First-principles data

Fe3Co3Pt (space group I4mm) | PBEsol | lattice constant a: 2.783 Å | lattice constant c: 20.96 Å | density: 11.04 g/cm³ | mean distance to the nearest neighbour: 2.432 Å | mean distance from Co to its 8 nearest neighbours: 2.450 Å
Ni2CoNaO6 (space group C2/m, no. 12) | r2SCAN | electron effective mass: 3.02 m_e
rhombohedral BaBiO3 (space group R-3), Pd substituting for Bi (site 2 of 2), 1 in 8 | r²SCAN+D3(BJ) | substitution energy: 1.73 eV
InBi3S6 (space group Cmc2_1, no. 36), V_Bi^0 defect (site 1 of 2), 40-site supercell | r2SCAN | mean outward shift of the defect site's first shell of neighbours: -0.277 Å | largest shift of a host atom: 0.806 Å
Hf3ZrTi2S4Se8 (space group P1) | r²SCAN+D3(BJ) (remark: doubtful: the cell may not be fully relaxed) | hole mass (harmonic mean over directions): 0.543 m_e
IrRuSr8O12 (space group R-3, no. 148) | BLYP | magnetic moment: 0.14 μB/atom
ScCo4Al3 (space group P4/mmm), neutral Sc vacancy, 32-atom cell | PBEsol | density of states within about 0.4 eV of the Fermi level: 0.518 states/eV per atom
BaCu3O4 (space group Cmmm) | r²SCAN+rVV10 | largest spin moment on one atom: 0.568 μB
VNb2C2(001) slab (space group C2/m, no. 12), 22.1 Å thin film | r2SCAN | density of states within about 0.2 eV of the Fermi level: 0.498 states/eV per atom
SrAg2GeSi (space group I4mm) | PET-OMat-S (machine-learned potential) | volume: 21.3 Å³/atom
AlHfC2 (space group P4/mmm, no. 123), V_C^0 defect (next to 4 Al and 2 Hf), 32-atom simulation cell, with respect to the elemental phases | r²SCAN+SOC | formation energy: -3.18 eV
MoOCl3 (space group P21/c), neutral Cl vacancy (site 2 of 3), 40-atom cell | r2SCAN | net spin moment of the cell: 7 μB | largest spin moment on one atom: 0.579 μB
Zr8N8Te3Se (space group Imm2, no. 44) | r2SCAN | density of states within about 0.4 eV of the Fermi level: 0.071 states/eV per atom | energy of mixing from Zr2N2Se and Zr2N2Te in the P63/mmc structure: 8.430 meV/atom
AsNbO4 (space group Pc, no. 7) | HISS | computed widest gap near the Fermi level: 3.740 eV | computed gap between filled and empty levels: 3.740 eV
CuSbSe(100) slab (space group Pmn2_1, no. 31), 3.8 Å thin film | v2-sregTM | electron affinity: 4.37 eV
YCo2Si2 (space group I4/mmm), (100) surface, 11.5 Å film | SCAN+rVV10 | work function: 4.34 eV